| crystal | space group | system | functional | result |
|---|---|---|---|---|
| rock-salt GaP | Fm-3m | neutral Li interstitial, 32-atom cell | r²SCAN | electronic density of states near the Fermi level (within about 0.4 eV) 0.400 states/eV per atom |
| Nb3Mo3SnGe | R3 | In substituting for Sn, 1 in 4 | PBEsol | electronic density of states near the Fermi level (within about 0.4 eV) 0.517 states/eV per atom |
| Co2MnMo | P4/mmm, No. 123 | - | LDA | electronic density of states near the Fermi level (within about 0.4 eV) 0.987 states/eV per atom; spin polarization P close to the Fermi level 0.46 %; largest local magnetic moment (spin contribution) 1.074 μ_B |
| Ru2TaTi3 | P4/mmm, No. 123 | neutral Ru_Ti center (8-fold site), supercell size: 24 atoms | OFR2 | electronic density of states near the Fermi level (within about 0.4 eV) 0.873 states/eV per atom |
| SnPt2Y2 | P4/mbm, No. 127 | Ni_Pt center, substitution level 1/12 | PBEsol | electronic density of states near the Fermi level (within about 0.4 eV) 0.519 states/eV per atom |
| TiTaV2Ge2 | P4mm | Pb substituting for Ta, 1 in 4 | HSE06 | electronic density of states near the Fermi level (within about 0.4 eV) 0.396 states/eV per atom |
| AlYLaMg | F-43m, No. 216 | Ba_La center, substitution level 1/8 | r²SCAN | electronic density of states near the Fermi level (within about 0.4 eV) 0.619 states/eV per atom |
| Ir8V | I4/mmm, No. 139 | neutral vanadium on the iridium site (next to 11 Ir and 1 V), supercell size: 27 atoms | vdW-DF3-opt1 | electronic density of states near the Fermi level (within about 0.4 eV) 0.926 states/eV per atom |